At the r2SCAN meta-GGA level, Ag₅La₄Ca (No. 123) shows a lattice constant a of 3.788 Å, a lattice constant c of 19.02 Å, a density of 6.906 g/cm³, a mean distance to the nearest neighbour of 3.280 Å and a shortest distance between two atoms of 3.246 Å.
According to DFT-LDA, the (101̄0) facet of InAgNi₂ (No. 164) (10.2 Å thick film) has a work function of 4.46 eV.
According to DFT (PBEsol), Bi₄Au₃AgSr₄ (No. 215) has a transverse speed of sound in a polycrystal of 1.537 km/s and an elastic Debye temperature of 166.1 K.
At the DFT (PBEsol) level, ZrY₂Mg₆ (No. 191) shows a lattice constant a of 8.850 Å and a lattice constant c of 3.180 Å.